Simulation summary

crystal; space group; functional; depth of the opposite-spin VBM below the overall VBM [eV]; energy of the other spin channel's band edge above the conduction band minimum [eV]
SrHfVO5; C2/c, #15; r2SCAN+U; 2.28; 0.76